At the hybrid DFT (HSE06) level, LaInGa in P3m1 shows a calculated energy band gap of 0.00 eV. According to hybrid DFT (HSE06), Ge3Si in P-6m2 has a calculated energy band gap of 0.79 eV. At the DFT (PBEsol) level, HfAu2In in Fm-3m shows a density of states within about 0.2 eV of the Fermi energy of 0.314 states/eV per atom, an intraband plasma frequency ω$_{p}$ (isotropic average) of 5.619 eV and a product of resistivity and electron mean free path, averaged over directions of 13.97 10⁻¹⁶ Ω m². According to hybrid DFT (HSE06), Ag$_{2}$CdGeTe$_{2}$Se$_{2}$ in C2 ((100) biaxial strain, ε = +1.5%) has a calculated direct gap E$_{g}$,dir of 0.695 eV, a strain energy per atom of 1.845 meV per atom and a direction-averaged in-plane stress σ$_{ip}$ (positive for tension) of 0.659 GPa.